Calculated properties

Li atom inserted into amorphous Ta75Si25, starting positions at the largest voids, after relaxation, mean over sites by PBEsol on r2SCAN geometries (remark: not checked against measurements; a learned potential made the glass) => formation energy in the Li-rich limit (bulk Li reference) 1.36 eV
tetragonal NbAl3 (niobium trialuminide) in #139, one N atom captured by the Nb monovacancy, N coordinated by 5 Al by DFT-r2SCAN (remark: not checked against measurements) => binding energy E_b between the vacancy and the N interstitial (zero-point vibrations omitted, positive if binding is favourable) 1.35 eV, ZPE-corrected binding energy of interstitial nitrogen to the vacancy (positive for attraction) 1.36 eV
wurtzite-structure GaN containing 25 at.% beryllium and 25 at.% tin relative to total cations, fully relaxed, one Ga24Be12Sn12N48 SQS, uniform switching through the layered hexagonal (P6_3/mmc) structure by r2SCAN+rVV10 (remark: this method missed its lab check; real films switch at far lower fields) => intrinsic E_c from the steepest slope of the path (forward) 31.0 MV/cm, E_c,int from the path's maximum slope, backward direction 30.0 MV/cm
α-cristobalite SiO2(101) slab with 4.9 single Si–OH groups per square nanometer of surface, reaction O-H* + GeCl4 + pyridine → O-GeCl3* + pyridine·HCl (first ligand exchange), simulation box cross-sectional area: 1.63 nm2 by rev-vdW-DF2//r2SCAN+rVV10 (remark: r2SCAN+rVV10 missed its lab check on barriers) => E(TS) − E(adsorbed reactants) 0.49 eV, E_TS relative to the separated reactants -0.82 eV, reverse energy barrier starting from an intermediate 0.79 eV, overall activation energy (maximum energy increase from any state to any later state, including desorption) 1.36 eV
orthorhombic HfO2 (hafnium dioxide) in #29, zirconium dopant on a hafnium site paired with an oxygen vacancy defect, charge -1, spin 1/2, on the O site with 4 Hf at a mean 2.18 Å, about C1 symmetry, nucleus: O with 3 Hf at 2.02 to 2.17 Å, 5.48 Å from the atom with the most spin by DFT-HSE06 (remark: the electron may be partly the host's own) => a_iso(¹⁷O) -6.70 MHz, ¹⁷O anisotropic hfi parameter (A∥ − a)/2 -0.85 MHz, eQV_zz/h at the ¹⁷O nucleus 1.77 MHz, η 0.59, Voronoi spin population of the atom 0.007 electrons, site-projected net spin of s character (PAW sphere) 0.001 electrons
rutile germanium oxide, osmium dopant on a germanium site, total spin moment of 0 μB in the +2 charge state and 1 μB in the +1 charge state by HISS (remark: a lower electronic state was found; such values missed their lab check) => reorganisation energy λ for q = +2, starting at the q = +1 equilibrium geometry 0.86 eV, S (q = +2, from the q = +1 geometry) 11, energy of the effective phonon mode at charge +2, 1D configuration coordinate for the +2/+1 transition 70 meV, reorganisation energy λ for q = +1, starting at the q = +2 equilibrium geometry 0.87 eV, S (q = +1, from the q = +2 geometry) 11, energy of the effective phonon mode at charge +1, 1D configuration coordinate for the +2/+1 transition 70 meV
low-density a-InGaZnO4 (ρ = 5.53 g/cm³), O atom (neighbours Ga at 1.83 Å (which has 4 O), Ga at 1.83 Å (2 O), Zn at 2.00 Å (4 O); 2.89 Å from the defect) at an O vacancy holding one H (charge 0; as H on metal; the missing O was bonded to 1 Ga and 2 Zn; nearest metals Zn at 1.6 Å, Zn at 1.8 Å, Ga at 2.2 Å, Zn at 3.3 Å and Ga at 3.3 Å) by LAK on r2SCAN geometries (remark: not checked against measurements; a learned potential made the glass; this form is never the stable one in HSE06) => isotropic component of the ¹⁷O hyperfine tensor -46.4 MHz, principal value of A(¹⁷O) with the smallest magnitude -31.8 MHz, intermediate-magnitude principal component of the oxygen-17 hyperfine interaction -32.2 MHz, principal ¹⁷O hyperfine coupling constant of largest magnitude -75.1 MHz
wurtzite aluminium nitride, sulfur dopant on a nitrogen site paired with a titanium dopant on an aluminum site, charge +1, spin 1/2, about Cs symmetry, nucleus: Al with 4 N at 1.85 to 1.94 Å, 2.72 Å from the atom with the most spin by DFT-HSE06 (remark: the sign means little, as η is near 1) => ²⁷Al C_Q -6.53 MHz, η 0.91
Al at the coincidence interface of W(001) with TiN(001), one solute atom per 0.80 nm², matched at 8:9 surface cells, rotated by 45°, TiN strained by -0.2% and -0.2% by RPBE (remark: the same calculation in r2SCAN missed its lab check; an idealized interface, with no sites tried inside the TiN) => Rice-Wang change in work of separation per solute atom, solute on the TiN fracture surface (negative if embrittling) 2.14 eV
Si0.5Ge0.5(100) with each Si–Ge dimer capped by OH at Si and H at Ge, alternating sides along the row, etch step (*Ge)2(*GeH)Si(OH) + HF(g) + HF(g) → (*Ge)2SiF(OH) + *GeH2 + HF(g) (HF breaking the Si-Ge dimer bond, with a second HF as the proton's relay), cleavage of the 2.46 Å bond of the Si initially coordinated by O at 1.66 Å and Ge at 2.39, 2.39 and 2.46 Å, cell area 1.22 nm² by HSE06-D3(BJ)//r2SCAN+rVV10 (remark: its k-points omit Γ, so the gap may be too wide; one random arrangement of the alloy) => theoretical initial thin-slab band gap including surface states 1.89 eV, pre-reaction highest occupied energy level of the slab with respect to vacuum -4.98 eV, E_LUMO − E_vac of the slab before reaction -3.10 eV, theoretical band gap E_g of the thin slab after reaction (surface states included, any gas-phase product removed) 1.93 eV, vacuum-referenced energy of the slab's highest occupied state after reaction and desorption of any volatile product -5.01 eV, lowest unoccupied energy level of the slab relative to vacuum after the reaction step and removal of any gaseous product -3.08 eV
adsorbed copper cluster of 6 atoms on clean IrO2(110), best structure from the search, no reaction with the substrate by DFT-PBEsol (remark: the same calculation in r2SCAN+rVV10 missed its lab check; may include a change of the surface itself; the thin slab distorts) => −E_form per atom of the adsorbed cluster, relative to isolated adatoms (positive = stable) 0.50 eV, dissociation energy for loss of one atom as an isolated adatom 0.39 eV
dissociation of adsorbed H2O into adsorbed OH and H on CH2CHCH2-precovered Mo(321) (2.7 CH2CHCH2 per nm²), slab area 1.11 × 10⁻¹⁴ cm² per cell by rev-vdW-DF2 (remark: this method missed its lab check on clean surfaces' barriers; the layer rearranges into a higher form than its reference, and a lower one may exist) => energy barrier for the surface reaction from the adsorbed initial state 0.21 eV
amorphous In-Ga-Zn-O (In:Ga:Zn = 4:1:1), O atom (bonded to 3 In; 1.81 Å from the defect) at interstitial H (charge -1; as a hydroxyl; nearest metals In at 2.5 Å, In at 2.7 Å, In at 2.8 Å, In at 3.2 Å and In at 3.3 Å) by HSE06 on r2SCAN geometries (remark: such values missed their lab check; a learned potential made the glass; metals trap two of the electrons, and in HSE06 such forms are almost never as stable as charge +1; includes a lasting rearrangement of the glass) => nuclear quadrupole coupling constant C_Q of ¹⁷O 4.36 MHz
cubic Nb (niobium metal) in #229, vacancy-mediated migration of potassium, occupying the Nb lattice site, associated with a missing Nb atom by RPBE on r2SCAN geometries (remark: not checked against measurements) => E_m (3D) 1.34 eV, highest saddle-point energy for solute jumps, relative to the most stable solute–vacancy pair 1.34 eV, impurity–vacancy binding energy (positive if attractive) 1.47 eV
amorphous ZnSnO3, reaction Sn-O + NH3 → Sn-NH2 + H-O of one molecule with one Sn-O bond, at one 2.04 Å bond picked as typical, with the attacked Sn bonded to 6 O, and the leaving O to 2 Sn and 1 Zn at angles of 127° and 128° to the bond by r2SCAN+rVV10 (remark: a learned potential made the glass; other bonds change too; includes a lasting rearrangement of the glass) => zero-point correction ΔE_ZPE for the intact molecule adjacent to the bond before reaction (vs. isolated molecule and pristine glass) 0.15 eV, change in zero-point energy on reaction (from the free molecule and the empty glass) 0.13 eV
Hf0.5Zr0.5O2/SiO2 on Si(001), Zr atom (bonded to 6 O at 1.98 to 2.21 Å; 4.4 Å from the defect's centre; 4.9 Å into the amorphous Hf0.5Zr0.5O2 from the SiO2/Hf0.5Zr0.5O2 interface nearest the channel's upper face) at interstitial H (charge +1; 4.9 Å into the amorphous Hf0.5Zr0.5O2 from the SiO2/Hf0.5Zr0.5O2 interface nearest the channel's upper face) in a stack by PBEsol ΔSCF on HSE06 geometries (remark: atoms' shifts narrowly missed their lab check; one small model of the interface; a final state kept from drawing electrons into an empty level) => Zr 3d core-level shift with respect to the mean binding energy in the interior of a-Hf0.5Zr0.5O2 without the defect -0.02 eV, initial-state contribution to the Zr 3d core-level shift relative to the mean line position inside defect-free amorphous Hf0.5Zr0.5O2 0.03 eV, screening contribution to the Zr 3d binding-energy shift with respect to the average inside the a-Hf0.5Zr0.5O2 without the defect -0.05 eV
HfSiO4 in I41/amd, B on Si's site next to P on Si's site, charge -1, spin 1/2, about C1 symmetry, nucleus: Hf with 8 O at 2.11 to 2.27 Å, 3.48 Å from the atom with the most spin by r2SCAN on HSE06 geometries (remark: this charge is never the stable one; the isotropic part lacks core polarization) => ¹⁷⁷Hf isotropic hyperfine parameter a_iso -8.43 MHz, ¹⁷⁷Hf dipolar HFC A_dip (A∥ = A_iso + 2A_dip) 0.33 MHz
bare Ir(111), ordered monolayer of the phosphonic acid C10H6F17O3P (R-PO(OH)2 → RPO3H* + ½ H2, R = 1H,1H,2H,2H-perfluorodecyl) by rev-vdW-DF2 (remark: this kind of calculation missed its lab check) => optimal packing density among 2.24, 2.62 and 3.14 (lowest energy per molecule) 3.14 molecules/nm²
initially unpassivated tantalum (110) surface with chlorine adsorbed to an areal density of 6.5 atoms/nm², reaction Cl(g) → Cl(surface), periodic surface cell, 0.92 nm² in area by rev-vdW-DF2//r2SCAN+rVV10 (remark: r2SCAN+rVV10 missed its lab check) => integral reaction energy at this coverage, averaged from zero coverage -4.69 eV
the aqueous cleavage of the Ge-Ge bond of GeH2(GeH3)-GeH3 (a cluster model of germanium) by HF2⁻, 1 further explicit water, etchant at 1 mol/L, direct path with no adduct by PBE0-D3(BJ)/SMD//B3LYP-D4 (remark: this method missed its lab check; the change with temperature is unreliable; a lower path may exist; with so few waters the barrier may be far off; ωB97M-V's barriers for Ge and SiGe are far above those from measured etch rates) => per-bond log10 TST rate (rate in s⁻¹) for 1 M etchant at T = 80 °C -10.7
surface reaction CH3_ads → CH2_ads + H_ads on Ti5Si3(0001), Si/Ti termination by RPBE//rev-vdW-DF2 (remark: not checked against measurements; the program warned about an electronic state) => reaction energy for separately adsorbed reactants and products -0.45 eV
MoCl4(a) → MoCl3(a) + Cl(a) on Si-terminated Mo3Si(110) predosed to a coverage of 17.7 Mo atoms/nm², slab area 1.35 × 10⁻¹⁴ cm² per cell by rev-vdW-DF2 (remark: this method missed its lab check on clean surfaces' barriers; no saddle, as the path falls straight to the products; a reactant or product has no intact minimum) => highest energy on the proposed pathway, relative to the vapor-phase reactant -7.66 eV
gaseous Zn(O2CH), name: (formato)zinc by binary-encounter-Bethe (BEB) theory on G0W0 levels//ωB97X-D3(BJ) (remark: not checked against measurements) => total ionisation cross section σ_ion for 10 eV electrons 0.168 Å², total ionisation cross section σ_ion for 12 eV electrons 0.450 Å², total ionisation cross section σ_ion for 15 eV electrons 1.20 Å², total ionisation cross section σ_ion for 20 eV electrons 2.61 Å², total ionisation cross section σ_ion for 30 eV electrons 4.91 Å², total ionisation cross section σ_ion for 50 eV electrons 7.14 Å²
4H-carborundum in #186, silicon-on-carbon antisite defect paired with fluorine in an interstitial position, 4H polytype, charge 0, spin 1/2, on the hexagonal site of C, about Cs symmetry, nucleus: Si with 3 C at 1.84 to 1.86 Å and 1 Si at 2.24 Å, 2.24 Å from the atom with the most spin by DFT-HSE06 (remark: this charge is never the stable one; the isotropic part lacks core polarization) => ²⁹Si principal hyperfine coupling constant (smallest in magnitude) -58.6 MHz, ²⁹Si A-tensor principal component of second-largest magnitude -59.3 MHz, largest-magnitude principal component of A(²⁹Si) -172 MHz